compound	system	functional	remark	relaxation energy in charge state 0, from the equilibrium geometry of charge state +1 [eV]	Huang–Rhys S of the final charge state 0 after a vertical transition at the geometry of charge state +1
m-HfO2	fluorine replacing oxygen (F_O), oxygen site having 3 hafnium neighbours, mean distance 2.08 Å, excess of spin-up over spin-down worth 0 μB at charge +1 and 1 μB at charge 0	HISS	from an extrapolated curve; such values missed their lab check	0.89	23